Simulation summary

compound, symmetry, case, expt., method, remark, result
CoAu2CuSn4, P3m1, "(11-20) surface, 8.2 Å film", -, r2SCAN+rVV10, -, work function 4.59 eV
BaSr3Au8Al4Sn4, I4mm, -, -, MACE-MPA-0 (machine-learned potential), -, formation energy -0.62 eV/atom
Sr3IrO6, P21/c, "K substituting for Sr (8-fold site), 1 in 12", -, DFT (r2SCAN), not the ground state, net spin moment of the cell 11 μB; largest spin moment on one atom 1.303 μB
Sr3Mg2Al4, C2/m, -, -, BEEF-vdW, -, density of states within about 0.2 eV of the Fermi level 0.571 states/eV per atom
Ag2Au3In, C2, -, -, DFT (r2SCAN), -, volume 18.1 Å³/atom
NbRuSi, "P-62m, hexagonal", -, -, DFT (r2SCAN), -, density of states within about 0.4 eV of the Fermi level 0.634 states/eV per atom
Cu9NiPt2, "P-3m1, trigonal", "palladium dopant on a platinum site (PdPt), site fraction 1/6", -, vdW-DF3-opt1, -, density of states within about 0.4 eV of the Fermi level 0.561 states/eV per atom
Au4Nb, "R-3m, rhombohedral", "(0001) surface, 11.9 Å slab", -, DFT (r2SCAN), -, work function 4.93 eV
GeSc2Te4, "P-1, triclinic", -, -, OFR2, -, calculated band gap 0.48 eV
AgAuHf, "P4/nmm, tetragonal", "(1 0 0) surface, 8.6 Å slab", -, HISS+SOC, -, calculated band gap 0.00 eV
HgNaSe, "C2/m, monoclinic", "neutral sodium-on-mercury antisite (NaHg), 24 atoms per supercell, pure elements as reference", -, PET-OMat-S (machine-learned potential), -, formation energy -0.22 eV
CoGe, "Pnma, orthorhombic", "(0 0 1) surface, 12.1 Å slab", -, optB86b-vdW, doubtful: it includes the strain energy of another functional's geometry, surface energy 2.08 J/m2
AgAlS2, "Pna21, orthorhombic", "(1 0 0) surface, 9.9 Å slab", -, DFT-PBEsol, -, surface energy 0.49 J/m2
rock-salt AlP, -, -, AlP (F-43m): density = 2.42 g/cm³, DFT (r2SCAN), -, lattice constant a 5.040 Å; density 3.008 g/cm³; mean distance to the nearest neighbour 2.520 Å; mean distance from P to its 6 nearest neighbours 2.520 Å
Mo2Ta3, "I4/mmm, tetragonal", "neutral vacancy on the molybdenum sublattice (VMo), Mo-rich case, periodic cell with 25 atoms", -, BLYP, doubtful: it includes the strain energy of another functional's geometry, formation energy 2.36 eV
Bi2Sb4Se3Te6, "P3m1, trigonal", "lead dopant on a bismuth site (PbBi) (next to 6 Te), site fraction 1/6", -, N12, doubtful: it includes the strain energy of another functional's geometry, substitution energy 0.29 eV
CrCo2Zn2, I4/mmm, "neutral Cr vacancy, 25-atom cell, from the pure elements", -, BEEF-vdW, doubtful: it includes the strain energy of another functional's geometry, formation energy 2.16 eV
AlBaGe, "P63/mmc, hexagonal", "neutral native barium interstitial (Ba_i), 48 atoms per supercell, pure elements as reference", -, DFT-PBEsol, -, formation energy 1.47 eV
IrZr3, "I-42m, tetragonal", "(1 0 1) surface, 12.5 Å slab", -, hybrid DFT (HSE06), doubtful: it includes the strain energy of another functional's geometry, surface energy 1.85 J/m2
Co3IrRh4Ti4, "P2/c, monoclinic", -, -, DFT-PBEsol, -, volume 13.2 Å³/atom
TaW3S7Te, P3m1, "As substituting for S (site 3 of 7), 1 in 28", -, r2SCAN+D3(BJ), -, lattice constant a 3.256 Å; lattice constant c 25.04 Å; mean distance from the doped site to its 3 nearest neighbours 2.542 Å; change in volume per atom 0.045 %
ilmenite CdO3Sn, -, "yttrium dopant on a cadmium site (YCd), site fraction 1/8", -, DFT (r2SCAN), -, lattice constant a 5.501 Å; lattice constant c 15.10 Å; mean distance from the doped site to its 6 nearest neighbours 2.299 Å; change in volume per atom 1.409 %
InSb2Te4, -, two-dimensional structure, -, sX-LDA, -, density of states within about 0.4 eV of the Fermi level 0.352 states/eV per atom
O8Sr3Ta2, "R-3m, rhombohedral", -, -, DD-RSH-CAM, -, calculated band gap 7.29 eV